DFT results

CaLaZn10 (Pmmm) / r2SCAN / mean Bader basin volume (Ca) 14.3 Å³ / mean Bader basin volume (La) 22.6 Å³ / mean Bader basin volume (Zn) 17.3 Å³
Ra2CeO4 (Pbam) / r2SCAN / mean Bader basin volume (Ra) 27.7 Å³ / mean Bader basin volume (Ce) 16.8 Å³ / mean Bader basin volume (O) 16.5 Å³
BaBiNbO6 (#163) / r2SCAN / mean Bader basin volume (Ba) 26.4 Å³ / mean Bader basin volume (Bi) 12.9 Å³ / mean Bader basin volume (Nb) 9.1 Å³ / mean Bader basin volume (O) 16.8 Å³
chalcopyrite magnesium germanium arsenide / r2SCAN / mean Bader basin volume (Mg) 7.3 Å³ / mean Bader basin volume (Ge) 19.4 Å³ / mean Bader basin volume (As) 36.0 Å³
SrMnFeP2 (#119) / r2SCAN / mean Bader basin volume (Sr) 18.9 Å³ / mean Bader basin volume (Mn) 11.8 Å³ / mean Bader basin volume (Fe) 12.6 Å³ / mean Bader basin volume (P) 24.7 Å³
Na2UPu2Se6 (#12) / r²SCAN+rVV10 / mean Bader basin volume (Na) 9.7 Å³ / mean Bader basin volume (U) 20.9 Å³ / mean Bader basin volume (Pu) 21.5 Å³ / mean Bader basin volume (Se) 37.7 Å³
UAl4 (uranium tetraaluminide) (#74) / r2SCAN / mean Bader basin volume (U) 23.7 Å³ / mean Bader basin volume (Al) 17.8 Å³
CaIrPtGe2 (I-4m2) / r2SCAN / mean Bader basin volume (Ca) 13.3 Å³ / mean Bader basin volume (Ir) 21.5 Å³ / mean Bader basin volume (Pt) 21.4 Å³ / mean Bader basin volume (Ge) 17.1 Å³